DFT results

one-shot HSE06 on r²SCAN+rVV10 orbitals and geometries run on a free-standing (011) film of 8 cation layers cut from polar orthorhombic (Pca21) ZrO2, polar axis c, with 1 × (O²⁻ added on the positive face and O²⁻ taken off on the negative face) per 38 Å² cell (remark: not checked against measurements; includes the effect of the field from its faces' net charge; the bare film is only metastable; it may have no barrier to the lower form; only metastable) finished: ΔE per added surface charge pair vs. the bare slab (ΔE < 0 is favorable) = 0.212 eV